Calculations on HfTi₄C₄N (No. 166) with r2SCAN meta-GGA yield a net magnetization of 0.00 μ_B/atom.

Calculations on (H₃O)₂(NO₂)(NO₃)₃ (No. 4) with r2SCAN+rVV10 yield a net magnetization of 0.00 μ_B/atom.